Calculated properties

compound  system  method  remark  As 3d core-level binding energy shift from the defect-free crystal [eV]
GaAs  S-for-As substitution, charge +1, atom: As with 4 Ga at 2.44 to 2.47 Å, 4.0 Å from the defect  HSE06 ΔSCF on r2SCAN geometries  such values missed their lab check; one k-point can split like atoms by about 0.3 eV  0.28